Formula & System & Theory & Remark & Reaction energy (final less initial state) [eV] \\
\hline
an O vacancy near the interface of amorphous Al2O3 on amorphous In3GaZn2O8 & 2.2 Å into the amorphous Al2O3 from interface 1, total charge +1, reaction: H in the O vacancy → the vacancy + H on a nearby anion & HISS & one path at one site in one model; an end point may not be fully relaxed; the path dips below its start; the reactants have a lower arrangement; the products have a lower arrangement; not checked against measurements & 0.49 \\
V_O near the Si$_4$O$_5$N$_2$/Si(001) interface & 0.3 Å into the amorphous Si4O5N2 from interface 1, total charge 0, reaction: Si-Si + H2O → Si-OH + H-Si & HISS & one path at one site in one model; an end point may not be fully relaxed; the path dips below its start; the path dips below its end; not checked against measurements & -0.49 \\
ordinary Hf–O bond in the vicinity of the interface of amorphous HfO$_2$ on amorphous SiO$_2$ & 2.1 Å into the amorphous HfO2 from interface 1, total charge 0, reaction: among the atoms of Hf-O + NH3, a step that breaks Hf-O, Hf-O, Hf-O, Hf-O, Hf-O, Hf-O, Hf-O and N-H and forms Hf-O, Hf-N, Hf-O and O-H & HISS & one path at one site in one model; an end point may not be fully relaxed; not checked against measurements & 2.58 \\
Si dangling bond bonded to two C atoms and one N atom near the interface between nitrided SiO$_2$ and 4H-SiC(11-20) & 0.6 Å into the 4H-SiC from interface 1, total charge -1, reaction: Si-H + H in a bond of the channel → bare Si + H2 & HISS & one path at one site in one model; the same calculation in HSE06 missed its lab check & -1.31 \\
regular arsenic-arsenic bond near the interface of Al$_2$O$_3$ with the arsenic-terminated (001) face of In$_{0.5}$Ga$_{0.5}$As & 1.2 Å into the In0.5Ga0.5As from interface 2, the lower As-terminated (001) face of In0.5Ga0.5As against Al2O3, total charge 0, reaction: As-As + H2O → As-OH + H-As & RPBE & one path at one site in one model; an end point may not be fully relaxed; the path dips below its start; not checked against measurements & 0.46 \\
O-vacancy defect near the Hf$_{0.5}$Zr$_{0.5}$O$_2$(100) (orthorhombic)/SiO$_2$ (amorphous) interface & 0.7 Å into the orthorhombic Hf0.5Zr0.5O2 from interface 1, total charge 0, reaction: the O vacancy + H2 → 2 H on its cations & HSE & one path at one site in one model; the start was held apart, and is no minimum; the H2 is bound to the site; not checked against measurements & -2.05 \\
Ga dangling bond back-bonded to three N atoms near the HfO$_2$/GaN(0001) interface & 0.7 Å into the GaN from interface 1, the Ga face, (0001), of GaN against HfO2, total charge 0, reaction: Ga• + H2 → Ga-H + H & RPBE & one path at one site in one model; the end was held apart, and is no minimum; the released atom ends up bonded, not free; not checked against measurements & 0.98 \\
an N dangling bond (backed by two Si and one Al) near the interface of Si3N4 on the polar faces of Al0.25Ga0.75N & 1.2 Å into the amorphous Si3N4 from interface 1, the metal face, (0001), of Al0.25Ga0.75N against Si3N4, total charge 0, reaction: N• + H2 → N-H + H & HISS & one path at one site in one model; the released atom ends up bonded, not free; an end point may not be fully relaxed; the start is hardly a minimum; the path dips below its end; not checked against measurements & -0.78 \\
an O vacancy near the interface of amorphous HfO2 on amorphous InGaZn4O7 & 2.9 Å into the amorphous InGaZn4O7 from interface 2, total charge +1, reaction: H in the O vacancy → the vacancy + H on a nearby anion & r²SCAN & one path at one site in one model; an end point may not be fully relaxed; may include a change elsewhere in the stack; not checked against measurements & 0.28 \\
ordinary In–O bond in the vicinity of the interface of amorphous Al$_2$O$_3$ on amorphous InGaZnO$_4$ & 2.0 Å into the amorphous InGaZnO4 from interface 1, total charge 0, reaction: In-O + NH3 → In-NH2 + H-O & r²SCAN & one path at one site in one model; the bonds that change differ from those named; an end point may not be fully relaxed; the path dips below its end; not checked against measurements & 0.38 \\
regular B-N bond near the interface of h-BN on monolayer MoS2 & 1.8 Å into the h-BN from interface 1, total charge 0, reaction: among the atoms of B-N + H2, a step that breaks H-H and forms B-H and N-H & HISS & one path at one site in one model; an end point may not be fully relaxed; may include a change elsewhere in the stack; not checked against measurements & 1.24 \\
SiO$_2$/Si(110) interface & Si dangling bond (backed by three Si, a centre of the Pb family) near the interface, 0.7 Å into the Si from interface 2, total charge 0, reaction: Si• + HF → Si-F + H & HISS & one path at one site in one model; the released atom ends up bonded, not free; an end point may not be fully relaxed; the path dips below its start; not checked against measurements & -0.24 \\